DFT results

[MACE-MPA-0 (machine-learned potential)] ordered Ge0.25Si0.75 [No. 31]: volume = 21 Å³ per atom
[MACE-MPA-0+D3(BJ) (machine-learned potential)] ordered W0.5Mo0.5S2 [No. 160], -1.5% axial strain in the [1-100] direction: volume = 17 Å³ per atom
[rev-vdW-DF2] Ge2As2Te5 [No. 164], (0001) in-plane biaxial strain of +1.5%: volume = 28 Å³ per atom
[rev-vdW-DF2] Hf2Si3C4Ge [R3m], +3% biaxial strain in the (0001) plane: volume = 14 Å³ per atom